Computed values

compound	system	theory	remark	change in specific resistance relative to the clean grain boundary [fΩ m²]	resistance-area product [fΩ m²]	mean reflection coefficient for electrons [%]	Landauer conductance per unit area [×10¹⁵ S/m²]
Σ17 (530)[001] symmetric tilt boundary in bcc tungsten containing fluorine impurities	substituting for W, 1.14 solute atoms per nm²	PBEsol + Landauer transport	the same calculation in r2SCAN missed its lab check on pure metals' clean boundaries; may not be converged	-0.1	1.29	54.4	0.4205
tantalum at the Σ3 (111) coherent twin boundary with a [1-10] tilt axis in fcc rhodium	substituting for Rh, 5.33 solute atoms per nm²	r²SCAN + Landauer transport	this method missed its lab check on pure metals' clean boundaries; may not be converged	0.263	0.337	42.7	1.268